Simulation summary

Calculations on the 33.3° [111] asymmetric tilt grain boundary (-1 7 -6)/(-2 3 -1) in fcc Rh with LAK + Landauer transport (remark: the same calculation in r2SCAN missed its lab check) yield an ASR (area-specific resistance) of 0.474 fΩ m², a ⟨R⟩, average electron reflection probability of 52.5 % and a ballistic Landauer conductance per unit area of 1.108 ×10¹⁵ S/m².